Task: estimate the LAK result for Sr4Al2Ge2BiAs (Pm) (remark: doubtful: it includes the strain energy of another functional's geometry).
Answer: energy of mixing from Sr2AlGeAs and Sr2AlGeBi in the P21/m structure 71.78 meV/atom